DFT results

A surface Zr atom (bonded to 5 F and 3 O; 1.8 Å below the surface's top heavy atom; one of 3 alike) of fluorinated monoclinic ZrO2(-111), with 18.0 F per nm² was studied in PBEsol ΔSCF on r2SCAN+rVV10 geometries (remark: its lab check passed, but had no case like this; the surface is metastable, as it has a lower form; its calibration, in a metal, may not carry over; less sure for a transition metal in a compound), where its core-level Zr 3d5/2 binding energy (from the vacuum level, calibrated to one measured line) equals 189.35 eV.